Within r2SCAN+rVV10, the polar Pca2₁ phase of Hf0.5Zr0.5O2 with 12.5 cat.% Y and compensating vacancies on 3.12% of O sites ((001) film at +2% biaxial strain, one quasi-random Hf14Zr14Y4O62 cell, uniform polarization reversal with oxygen crossing the cation planes, through Pbcm) is found to have a transition-state cell volume normalised by the number of cation sites of 34.46 Å3 and a calculated electronic band gap (at the transition state) of 3.61 eV.

ZB AlN containing 4.17% strontium and 4.17% titanium (cation basis) (stress-free, one quasi-random Al44Sr2Ti2N48 cell) was studied in r2SCAN+rVV10, where its cell volume normalised by the number of cation sites equals 21.61 Å3.

polar orthorhombic (Pca21) Hf0.5Zr0.5O2 with Sr on 3.12% of the cation sites and compensating vacancies on 1.56% of the O sites ((001) film at -1% biaxial strain, one quasi-random Zr16Hf15SrO63 cell, uniform polarization reversal through the tetragonal structure) was studied in r2SCAN+rVV10, where its transition-state cell volume normalised by the number of cation sites equals 33.34 Å3 and its calculated electronic band gap (at the transition state) equals 4.31 eV.

Within r2SCAN+rVV10, the polar Pca2₁ phase of Hf0.75Zr0.25O2 with 12.5 cat.% Sc and compensating vacancies on 3.12% of O sites (stress-free, one quasi-random Hf21Zr7Sc4O62 cell, uniform polarization reversal through the tetragonal structure) is found to have a transition-state cell volume normalised by the number of cation sites of 33.10 Å3 and a calculated electronic band gap (at the transition state) of 4.50 eV.

Within r2SCAN+rVV10, polar orthorhombic (Pca21) HfO2 with Si on 3.12% of the cation sites and Ti on 3.12% of the cation sites (stress-free, one quasi-random Hf30SiTiO64 cell, uniform polarization reversal through the tetragonal structure) (remark: the tetragonal structure is distorted) is found to have a transition-state cell volume normalised by the number of cation sites of 33.19 Å3 and a calculated electronic band gap (at the transition state) of 3.62 eV.

Sr,W-codoped polar orthorhombic HfO2 (Pca2₁) with 6.25% Sr and 6.25% W on the cation sites (stress-free, one quasi-random Hf28Sr2W2O64 cell, uniform polarization reversal through the tetragonal structure) was studied in r2SCAN+rVV10, where its transition-state cell volume normalised by the number of cation sites equals 33.92 Å3 and its calculated electronic band gap (at the transition state) equals 3.11 eV.

Within r2SCAN+rVV10, zinc- and tin-codoped wurtzite AlN, with 4.17% and 4.17% of cation sites occupied, respectively (stress-free, one quasi-random Al44Zn2Sn2N48 cell, lowest unconstrained path found for polarization reversal in 48 formula units) is found to have a transition-state cell volume normalised by the number of cation sites of 21.62 Å3, a c/a at the transition state of 1.620 and a calculated electronic band gap (at the transition state) of 3.54 eV.

non-polar orthorhombic (Pbcn) HfO2 with Tm on 6.25% of the cation sites and compensating vacancies on 1.56% of the O sites (stress-free, one quasi-random Hf30Tm2O63 cell) was studied in r2SCAN+rVV10, where its cell volume normalised by the number of cation sites equals 36.43 Å3.

Within r2SCAN+rVV10, antipolar orthorhombic (Pbca) HfO2 with Y on 3.12% of the cation sites and V on 3.12% of the cation sites (stress-free, one quasi-random Hf30YVO64 cell) is found to have a cell volume normalised by the number of cation sites of 32.86 Å3.

La,H-codoped polar orthorhombic Hf0.5Zr0.5O2 (Pca2₁) with La on 3.12% of cation sites and H on 1.56% of anion sites (stress-free, one quasi-random Zr16Hf15LaO63H cell, uniform polarization reversal with the polar and spacer layers swapping roles) was studied in r2SCAN+rVV10 (remark: another path to the same state is lower), where its transition-state cell volume normalised by the number of cation sites equals 36.03 Å3 and its calculated electronic band gap (at the transition state) equals 4.84 eV.

Within r2SCAN+rVV10, Si,Sn-codoped polar orthorhombic HfO2 (Pca2₁) with 6.25% Si and 6.25% Sn on the cation sites (stress-free, one quasi-random Hf28Si2Sn2O64 cell, uniform polarization reversal with oxygen crossing the cation planes, through Pbcm) (remark: the polar phase is strongly distorted) is found to have a transition-state cell volume normalised by the number of cation sites of 32.37 Å3 and a calculated electronic band gap (at the transition state) of 4.14 eV.

La,Ta-codoped polar orthorhombic ZrO2 (Pca2₁) with 6.25% La and 6.25% Ta on the cation sites ((001) film at -2% biaxial strain, one quasi-random Zr28La2Ta2O64 cell, lowest unconstrained path found for polarization reversal in 32 formula units) was studied in r2SCAN+rVV10, where its transition-state cell volume normalised by the number of cation sites equals 33.67 Å3 and its calculated electronic band gap (at the transition state) equals 4.07 eV.

Within r2SCAN+rVV10, antipolar orthorhombic Pbca Hf0.5Zr0.5O2 with 3.12% uncompensated O vacancies on the O sites (clamped to the polar phase's (001) plane at -2% biaxial strain, in its own lowest orientation, one quasi-random Hf16Zr16O62 cell) is found to have a cell volume normalised by the number of cation sites of 33.27 Å3 and an in-plane film stress, averaged over the two in-plane directions (tensile > 0) of 1.1 GPa.

Within r2SCAN+rVV10, GaN in the flat-layer P6_3/mmc-type hexagonal structure (planarity imposed), 33.3% of cation sites occupied by Gd (clamped to the wurtzite phase's (0001) plane at +1% biaxial strain, one quasi-random Ga32Gd16N48 cell) is found to have a cell volume normalised by the number of cation sites of 26.61 Å3, a c/a of 1.512 and an in-plane film stress, averaged over the two in-plane directions (tensile > 0) of -8.6 GPa.

Within r2SCAN+rVV10, Be:ZrO2 in the antipolar Pbca phase, 3.12 cation% Be, with compensating V_O on 1.56% of O sites (clamped to the polar phase's (001) plane at 0% biaxial strain, in its own lowest orientation, one quasi-random Zr31BeO63 cell) is found to have a cell volume normalised by the number of cation sites of 33.60 Å3 and an in-plane film stress, averaged over the two in-plane directions (tensile > 0) of -0.5 GPa.

Within r2SCAN+rVV10, the tetragonal P42/nmc phase of ZrO2 with La (6.25% of cation sites) and Sc (6.25% of cation sites), charge-balanced by vacancies on 3.12% of the O sublattice (stress-free, one quasi-random Zr28La2Sc2O62 cell) (remark: the tetragonal cell is distorted, and is tetragonal only on average) is found to have a cell volume normalised by the number of cation sites of 33.99 Å3.

AlN, layered hexagonal, buckling suppressed by constraint, cation-site dopants Mg (16.7%) and Hf (16.7%) (clamped to the wurtzite phase's (0001) plane at -2% biaxial strain, one quasi-random Al32Mg8Hf8N48 cell) was studied in r2SCAN+rVV10, where its cell volume normalised by the number of cation sites equals 20.15 Å3, its c/a equals 1.459 and its in-plane film stress, averaged over the two in-plane directions (tensile > 0) equals -39.3 GPa.

antipolar orthorhombic (Pbca) HfO2 with Sr on 3.12% of the cation sites and compensating vacancies on 1.56% of the O sites (clamped to the polar phase's (001) plane at +2% biaxial strain, in its own lowest orientation, one quasi-random Hf31SrO63 cell) was studied in r2SCAN+rVV10, where its cell volume normalised by the number of cation sites equals 33.78 Å3 and its in-plane film stress, averaged over the two in-plane directions (tensile > 0) equals 6.3 GPa.

Within r2SCAN+rVV10, strontium- and hafnium-codoped wurtzite AlN, with 8.33% and 8.33% of cation sites occupied, respectively (stress-free, one quasi-random Al40Sr4Hf4N48 cell, lowest unconstrained path found for polarization reversal in 48 formula units) is found to have a transition-state cell volume normalised by the number of cation sites of 23.23 Å3, a c/a at the transition state of 1.611 and a calculated electronic band gap (at the transition state) of 2.65 eV.

Within r2SCAN+rVV10, polar orthorhombic (Pca21) Hf0.5Zr0.5O2 with La on 6.25% of the cation sites, compensating vacancies on 1.56% of the O sites and uncompensated vacancies on 1.56% of the O sites (stress-free, one quasi-random Hf15Zr15La2O62 cell, uniform polarization reversal through the tetragonal structure) (remark: an electronic state is unsure) is found to have a transition-state cell volume normalised by the number of cation sites of 34.16 Å3 and a calculated electronic band gap (at the transition state) of 0.67 eV.

carbon-substituted Hf0.5Zr0.5O2 in the antipolar orthorhombic Pbca structure (1.56% of anion sites substituted, compensating vacancies on 1.56% of oxygen sites) (stress-free, one quasi-random Hf16Zr16CO62 cell) was studied in r2SCAN+rVV10, where its cell volume normalised by the number of cation sites equals 33.47 Å3.

polar orthorhombic (Pca21) HfO2 with Ce on 12.5% of the cation sites ((001) film at -2% biaxial strain, one quasi-random Hf28Ce4O64 cell, lowest unconstrained path found for polarization reversal in 32 formula units) was studied in r2SCAN+rVV10, where its transition-state cell volume normalised by the number of cation sites equals 33.34 Å3 and its calculated electronic band gap (at the transition state) equals 2.39 eV.

the polar Pca2₁ phase of HfO2 with 6.25 cat.% La and compensating vacancies on 1.56% of O sites ((001) film at +1% biaxial strain, one quasi-random Hf30La2O63 cell, uniform polarization reversal through the tetragonal structure) was studied in r2SCAN+rVV10 (remark: the tetragonal structure is no minimum here, so the path may pass by others), where its transition-state cell volume normalised by the number of cation sites equals 34.30 Å3 and its calculated electronic band gap (at the transition state) equals 4.02 eV.

calcium- and germanium-codoped wurtzite AlN, with 25% and 25% of cation sites occupied, respectively (stress-free, one quasi-random Al24Ca12Ge12N48 cell, lowest unconstrained path found for polarization reversal in 48 formula units) was studied in r2SCAN+rVV10, where its transition-state cell volume normalised by the number of cation sites equals 24.25 Å3, its c/a at the transition state equals 1.579 and its calculated electronic band gap (at the transition state) equals 1.46 eV.

Within r2SCAN+rVV10, the polar orthorhombic Pca21 phase of ZrO2 codoped with nitrogen on 1.56% and hydrogen on 1.56% of the anion sites (stress-free, Zr32O62NH cell) is found to have a cell volume normalised by the number of cation sites of 33.92 Å3 and a mean polar displacement of the anions from their fluorite sites of 0.286 angstrom.

Within r2SCAN+rVV10, ZB AlN containing 8.33% indium and 8.33% gadolinium (cation basis) (stress-free, one quasi-random Al40In4Gd4N48 cell) is found to have a cell volume normalised by the number of cation sites of 22.66 Å3.

Ti-substituted Pca2₁ Hf0.5Zr0.5O2, 12.5% of cation sites (clamped to the polar phase's (111) plane at +2% biaxial strain, in its own lowest orientation, one quasi-random Hf14Zr14Ti4O64 cell) was studied in r2SCAN+rVV10, where its cell volume normalised by the number of cation sites equals 33.82 Å3 and its in-plane film stress, averaged over the two in-plane directions (tensile > 0) equals 4.6 GPa.

Within r2SCAN+rVV10, polar orthorhombic (Pca21) ZrO2 with Sr on 6.25% of the cation sites and Mo on 6.25% of the cation sites (stress-free, one quasi-random Zr28Sr2Mo2O64 cell, lowest unconstrained path found for polarization reversal in 32 formula units) is found to have a transition-state cell volume normalised by the number of cation sites of 34.72 Å3 and a calculated electronic band gap (at the transition state) of 2.36 eV.

wurtzite AlN with Sr on 12.5% of the cation sites and Si on 12.5% of the cation sites (stress-free, one quasi-random Al36Sr6Si6N48 cell, lowest unconstrained path found for polarization reversal in 48 formula units) was studied in r2SCAN+rVV10, where its transition-state cell volume normalised by the number of cation sites equals 22.87 Å3, its c/a at the transition state equals 1.621 and its calculated electronic band gap (at the transition state) equals 2.71 eV.

Within r2SCAN+rVV10, Zn0.67Mg0.33O in the flat-layer P6_3/mmc-type hexagonal structure (planarity imposed), 8.33% of cation sites occupied by Ca (stress-free, one quasi-random Zn28Mg16Ca4O48 cell) is found to have a cell volume normalised by the number of cation sites of 22.95 Å3 and a c/a of 1.253.

Within r2SCAN+rVV10, ZrO2 in the polar orthorhombic Pca2_1 phase ((011) film at +2% biaxial strain, lowest unconstrained path found for polarization reversal in 32 formula units) is found to have a transition-state cell volume normalised by the number of cation sites of 34.44 Å3 and a calculated electronic band gap (at the transition state) of 4.35 eV.

Ti-substituted Pca2₁ HfO2, 6.25% of cation sites (clamped to the polar phase's (001) plane at +1% biaxial strain, in its own lowest orientation, one quasi-random Hf30Ti2O64 cell) was studied in r2SCAN+rVV10, where its cell volume normalised by the number of cation sites equals 33.13 Å3 and its in-plane film stress, averaged over the two in-plane directions (tensile > 0) equals 2.5 GPa.